Simulation summary

Formula & System & Theory & Remark & Result \\
\hline
hydroxylated monoclinic HfO2(-111), with 2.3 terminal OH, 2.3 bridging OH and 2.3 H2O per nm² & one impact of a neutral 25 eV Ar atom, incidence ⊥ surface, H 1.16 Å off the incident axis at height 0.2 Å, O 1.18 Å off it at depth 0.3 Å, slab T = 0 K, depth from the top host atom (+ below, − above) & r²SCAN molecular dynamics & the total energy wasn't well conserved; one trajectory, not a mean & change in potential energy ΔU at t = 42.1 fs 8.29 eV; change in potential energy ΔU at t = 51.6 fs 11.55 eV; change in potential energy ΔU at t = 59.4 fs 16.50 eV; change in potential energy ΔU at t = 71.3 fs 15.91 eV; change in potential energy ΔU at t = 97.1 fs 10.50 eV; change in potential energy ΔU at t = 107.7 fs 10.95 eV \\
Br-passivated 2×1 Si(100) surface with each dimer atom capped by a single Br & one impact of a neutral 35 eV Ar atom, normal incidence, aimed 0.1 Å from the highest atom (Br), path passing 0.10 Å from Br 2.1 Å above the top and 0.70 Å from Si at the top, slab at 0 K, depth below the host's highest atom (negative above) & r²SCAN molecular dynamics & one trajectory, not a mean & change in potential energy ΔU at t = 39 fs 4.79 eV; change in potential energy ΔU at t = 51.3 fs 5.30 eV; change in potential energy ΔU at t = 93.2 fs 14.11 eV; change in potential energy ΔU at t = 680.1 fs 10.51 eV \\